Simulation summary

With DD-PBE0, we obtain for an interstitial N2 molecule in amorphous Ga-Zn oxide (Ga:Zn = 5:1) (mean over sites beside voids) (remark: a learned potential made the glass; not checked against measurements; a lower hop is often missed; one hop doesn't show how mobile it is) a smallest site-to-site hopping barrier of N<sub>2</sub> (one hop, charge 0) of 1.81 eV.
Calculations on a single N<sub>2</sub> molecule in an interstitial position in amorphous 1:3 In-Zn oxide (mean over sites beside voids) with DFT-r2SCAN (remark: a learned potential made the glass; not checked against measurements; a lower hop is often missed; one hop doesn't show how mobile it is; the sites that gave a value needn't be typical) yield a smallest site-to-site hopping barrier of N<sub>2</sub> (one hop, charge 0) of 1.42 eV.
With HISS, we obtain for an O vacancy occupied by a single H atom in amorphous In<sub>2</sub>O<sub>3</sub>, 150-atom cells (mean over sites) (remark: a learned potential made the glass; not checked against measurements; only 5 of 12 sites gave a value; in r2SCAN it would probably ionise first at some sites) a lowest single-hop barrier from metal-bound H to hydroxyl, charge state +1 of 1.35 eV.
With HISS, we obtain for H at an interstitial site in amorphous In-Ga-Sn oxide (In:Ga:Sn = 4:1:1 at. ratio) (mean over sites) (remark: a learned potential made the glass; not checked against measurements) a lowest single-hop oxygen-to-oxygen proton migration barrier, charge +1 of 0.93 eV.
Calculations on an interstitial H<sub>2</sub> molecule in a-InGaZnO of composition In:Ga:Zn = 4:2:3 (mean over sites beside voids) with HISS (remark: a learned potential made the glass; not checked against measurements) yield a smallest site-to-site hopping barrier of H<sub>2</sub> (one hop, charge 0) of 1.35 eV.
Calculations on H at an interstitial site in amorphous In-W-Zn oxide (In:W:Zn = 3:1:2 at. ratio) (mean over sites) with DD-PBE0 (remark: a learned potential made the glass; not checked against measurements; in r2SCAN it would probably ionise first at some sites) yield an E<sub>a</sub>,min of a single metal-to-metal H hop, q = -1 of 0.90 eV.
Calculations on hydrogen interstitial defect in a-In-Sn-O, In/Sn = 5/1 (mean over sites) with HISS (remark: a learned potential made the glass; not checked against measurements) yield a lowest single-hop oxygen-to-oxygen proton migration barrier, charge +1 of 0.70 eV.
With HISS, we obtain for an interstitial O2 molecule in amorphous In-Ga-Zn oxide (In:Ga:Zn = 1:3:2) (mean over sites beside voids) (remark: a learned potential made the glass; not checked against measurements; it may sooner change its charge at most sites; a lower hop is often missed; one hop doesn't show how mobile it is; the sites that gave a value needn't be typical) a smallest site-to-site hopping barrier of O<sub>2</sub> (one hop, charge 0) of 1.91 eV.
With DFT-HSE06, we obtain for fluorine interstitial defect in a-In-Zn-O, In/Zn = 1/1 (mean over sites) (remark: a learned potential made the glass; not checked against measurements; a lower hop is often missed; one hop doesn't show how mobile it is) a minimum migration barrier for a single F hop in the -1 charge state of 0.97 eV.
Calculations on an interstitial O2 molecule in amorphous In-Ga oxide (In:Ga = 1:2) (mean over sites beside voids) with HISS (remark: a learned potential made the glass; not checked against measurements; it may sooner change its charge at most sites; a lower hop is often missed; one hop doesn't show how mobile it is; the sites that gave a value needn't be typical) yield a smallest site-to-site hopping barrier of O<sub>2</sub> (one hop, charge 0) of 1.66 eV.
With DD-PBE0, we obtain for chlorine interstitial defect in a-In-Zn-O, In/Zn = 2/1 (mean over sites) (remark: a learned potential made the glass; not checked against measurements; a lower hop is often missed; one hop doesn't show how mobile it is) a minimum migration barrier for a single Cl hop in the -1 charge state of 1.38 eV.
With DD-PBE0, we obtain for interstitial O in amorphous Ga2O3 (mean over sites) (remark: a learned potential made the glass; not checked against measurements; it may sooner change its charge at most sites; a lower hop is often missed) a lowest single-hop barrier (charge 0, the O-O bond passes to another pair of O) of 1.61 eV.
With DD-PBE0, we obtain for an O vacancy with one H inside, in amorphous InHfO (cation ratio In:Hf = 5:1) (mean over sites) (remark: a learned potential made the glass; not checked against measurements; in r2SCAN it would probably ionise first at some sites) a lowest single-hop barrier from metal-bound H to hydroxyl, charge state +1 of 1.23 eV and an E<sub>a</sub>,min of a single metal-to-metal H hop, q = +1 of 1.19 eV.